DFT results

Q: What does DFT (PBE) give for neutral V(Mo) in Co6 Mo1 Ta1 [P4/mmm, #123] (simulation box of 32 atoms)?
A: The avg. 1NN radial relaxation around the defect (+ outward, − inward) is -0.060 Å and the largest host-atom relaxation distance is 0.064 Å.

Task: estimate the r2SCAN+D3(BJ) result for a sheet of ZnIn2S4 [P63mc] (1 layer).
Answer: energy of cleavage 0.56 J/m²

Task: estimate the DFT (PBE) result for the (010) surface of W2Mo [Fmmm] (4.5 Å film).
Answer: work function Φ 4.49 eV

Q: What does rSCAN give for Ag2 Ge1 Li1 [Fm-3m, #225] (remark: doubtful: it includes the strain energy of another functional's geometry)?
A: The formation enthalpy is -0.11 eV atom⁻¹.

Task: estimate the PBE+D3(BJ) result for neutral Cd(Al) in Al4 Cd1 O8 Zn1 [F-43m, #216] (simulation box of 28 atoms) (remark: doubtful).
Answer: total magnetization of the cell 1 μ_B

Task: estimate the DFT (PBEsol) result for neutral V(Ge) (site 2 of 3) in C1 Ge3 Si3 Sn1 [P3m1, #156] (pure-element reservoirs, 32-atom supercell).
Answer: energy of formation 2.70 eV

Q: What does PET-OMAD-S (machine-learned potential) give for Al4 Cu1 Rh1 [I422, #97]?
A: The lowest Γ-point phonon frequency excluding acoustic modes (imaginary reported as negative) is 130.5 cm^-1.

Q: What does DFT (PBEsol) give for Al7 Ni1 [Fmmm, #69]?
A: The density of electronic states g(E) within roughly 0.4 eV on either side of the Fermi level is 0.381 states/eV per atom.

Task: estimate the revPBE result for a two-dimensional crystal of 1T-hafnium disulphide [P-3m1, #164] (4-layer).
Answer: calculated minimum direct energy gap 1.979 eV

Task: estimate the DFT (PBEsol) result for the (010) surface of Sn2Ge3SeTe4 [Cm] (8.5 Å film).
Answer: average distance from each atom to its closest neighbor 2.750 Å

Q: What does DFT-LDA give for a sheet of InS [C2/m] (5 layers)?
A: The m_e* is 0.29 mₑ.

Task: estimate the DFT (r2SCAN) result for the (10-10) surface of wurtzite BP [P63mc] (16.6 Å film) (remark: doubtful: it includes the strain energy of another functional's geometry).
Answer: surface energy γ 1.59 J/m²

Task: estimate the vdW-DF-C09 result for the (110) surface plane of B1 yttrium mononitride (slab thickness = 15.6 Å).
Answer: work function Φ 2.45 eV

Task: estimate the rVV10 result for C(N) (site 1 of 2) in boron nitride (BN) [P-6m2, #187] (1 in every 24 substituted).
Answer: total magnetization of the cell 1 μ_B and maximum local spin moment 0.212 μ_B

Q: What does vdW-DF give for Ni substituting for Zn in Ta2ZnS4 [P-3m1] (1 in 4) (remark: doubtful: it includes the strain energy of another functional's geometry)?
A: The substitution energy is -0.17 eV.

Q: What does SevenNet-l3i5 (machine-learned potential) give for a neutral W vacancy in a sheet of WS2 (36-atom cell, W-rich)?
A: The energy of formation is 4.06 eV.

Task: estimate the PW91 result for the (110) surface plane of rock-salt indium monoselenide [Fm-3m, #225] (slab thickness = 4.2 Å) (remark: doubtful: it includes the strain energy of another functional's geometry).
Answer: surface energy γ 0.25 J/m²

Q: What does r2SCAN+rVV10 give for the (11-20) surface plane of Si2 Sn1 [P3m1, #156] (H-terminated 8.3 Å slab)?
A: The E_surf with the bulk solid and H2 molecules as reference states is 0.248 J/m².

Q: What does DFT (r2SCAN) give for Hg2 S1 Se1 [P3m1, #156]?
A: The lattice parameter a is 4.279 Å, the c lattice constant is 14.01 Å, the theoretical density is 7.656 g/cc, the average distance from each atom to its closest neighbor is 2.605 Å and the shortest interatomic distance is 2.565 Å.

Q: What does DFT (r2SCAN) give for the (11-20) surface plane of B1 Be1 Zr1 [P-6m2, #187] (slab thickness = 5.1 Å)?
A: The average distance from each atom to its closest neighbor is 2.071 Å, the slab thickness between the outermost nuclei is 3.362 Å and the shortest interatomic distance is 1.840 Å.

Q: What does revPBE give for a two-dimensional crystal of Br6 Ge1 Mg1?
A: The E_vac − E_VBM is 7.05 eV.

Q: What does HSE06@PBE give for the (100) surface plane of H1 In1 O2 [Pmn2_1, #31] (slab thickness = 11.7 Å)?
A: The EA is 4.66 eV.

Q: What does DFT (r2SCAN) give for the (100) surface plane of Ba1 F1 P1 Zn1 [P4/nmm, #129] (slab thickness = 8.3 Å)?
A: The E_vac − E_VBM is 3.93 eV.

Q: What does DFT (PBEsol) give for neutral V(Si) in Ge1 Si1 [C2/c, #15] (simulation box of 32 atoms)?
A: The density of electronic states g(E) within roughly 0.4 eV on either side of the Fermi level is 0.201 states/eV per atom.